Computed values

Rb2Na3Br5 (space group C2/m), +1% uniaxial strain along [001], other dimensions held by r²SCAN (remark: doubtful: differences from other cells or methods may come from unequal k-meshes, smearings or other settings) => shortest Na nearest-neighbour distance 2.853 Å, largest Na–ligand distance in the first coordination shell 3.070 Å